Q: What does r²SCANh give for CeY₂Nb₃O₁₂ (C2/c, No. 15)?
A: The ΔHf is -3.47 eV per atom.

Task: estimate the DFT (r2SCAN) result for a (103)-oriented surface of YCuOTe (P4/nmm, No. 129) (remark: perhaps lowered by a distortion).
Answer: specific surface energy 0.61 J/m²

Task: estimate the r²SCAN+rVV10 result for a (331)-oriented surface of LiPt₂Al (Fm3̄m, No. 225).
Answer: specific surface energy 1.80 J/m²

Q: What does DFT (r2SCAN) give for Cu₁₁As (P3̄m1, No. 164)?
A: The volume per atom is 11.8 Å³ per atom.